Task: estimate the HSE result for Pd on Hf's site in monoclinic HfO2 in P21/c (charge -3, spin 1/2, about C1 symmetry, nucleus: Hf with 7 O at 1.95 to 2.29 Å, 3.67 Å from the atom with the most spin) (remark: hardly checked against measurements for such a metal; the isotropic part lacks core polarization).
Answer: isotropic component of the ¹⁷⁷Hf hyperfine tensor 4.46 MHz and ¹⁷⁷Hf dipolar HFC A<sub>dip</sub> (A∥ = A<sub>iso</sub> + 2A_dip) -0.36 MHz